| compound | space group | theory | remark | result |
|---|---|---|---|---|
| Sc4C3 | I-43d, #220 | r2SCAN with spin–orbit coupling | The undoped crystal's own electrons and holes change the coefficient by 10 μV/K or more up to 10¹⁸ per cm³ at 600 K and up to 10¹⁹ at 900 K, and the second set's often at heavier doping and lower temperature too. Those values hang on the gap, and on giving electrons and holes the same relaxation time. r2SCAN usually makes a gap too narrow. HSE06 gives these bands a gap of 1.01 eV | n_i at 300 K 1.8e+14 cm^-3; n_i at 600 K 2e+17 cm^-3; n_i at 900 K 3.5e+18 cm^-3 |
| silver orthoarsenate | P-43n, #218 | r2SCAN with spin–orbit coupling | The undoped crystal's own electrons and holes change the coefficient by 10 μV/K or more up to 10²⁰ per cm³ at 300 K, up to 10²⁰ at 600 K and up to 10²¹ at 900 K, and the second set's often at heavier doping and lower temperature too. Those values, of which some even have their sign reversed, hang on the gap, and on giving electrons and holes the same relaxation time. r2SCAN usually makes a gap too narrow. HSE06 gives these bands a gap of 1.23 eV | n_i at 300 K 5.3e+18 cm^-3; n_i at 600 K 2.9e+19 cm^-3; n_i at 900 K 6.9e+19 cm^-3 |
| ZrSeS | P3m1 | r2SCAN with spin–orbit coupling | The undoped crystal's own electrons and holes change the coefficient by 10 μV/K or more up to 10¹⁹ per cm³ at 900 K, and the second set's often at heavier doping and lower temperature too. Those values hang on the gap, and on giving electrons and holes the same relaxation time. r2SCAN usually makes a gap too narrow. HSE06 gives these bands a gap of 1.19 eV | n_i at 600 K 4.9e+16 cm^-3; n_i at 900 K 1.5e+18 cm^-3 |
| C6H4BrCu2N5 | Cc, #9 | r2SCAN with spin–orbit coupling | The undoped crystal's own electrons and holes change the coefficient by 10 μV/K or more up to 10¹⁸ per cm³ at 900 K, and the second set's often at heavier doping and lower temperature too. Those values hang on the gap, and on giving electrons and holes the same relaxation time. r2SCAN usually makes a gap too narrow. HSE06 gives these bands a gap of 2.37 eV; The holes are so heavy that they may hop rather than move in bands, which the calculation assumes | n_i at 600 K 3.5e+15 cm^-3; n_i at 900 K 4.5e+17 cm^-3 |